At the r²SCAN level, Al₆NiZn₂ (space group P6̄2m) shows an E_f of -0.13 eV per atom.
At the r²SCAN level, CuHgO₄Pt (space group Imma) shows an E_f of -0.61 eV per atom.
According to r2SCAN+rVV10, Mg2Al2S5 (space group P-3m1) has an E_f of -1.45 eV per atom.
At the r2SCAN+U level, Rb3BiPu2O9 (space group C2) shows an E_f of -2.29 eV per atom.
At the r²SCAN level, Ag₂F₈Hf (space group P3̄m1) shows an E_f of -2.46 eV per atom.
According to r2SCAN+U, B₄Fe₃Li₄MnO₁₂ (space group P1) has an E_f of -2.29 eV per atom.
At the r²SCAN level, CsLi2(SH)3 (space group P21/m) shows an E_f of -0.90 eV per atom.
At the r²SCAN level, Ag₂Se₆TiV₂ (space group C2/m) shows an E_f of -0.81 eV per atom.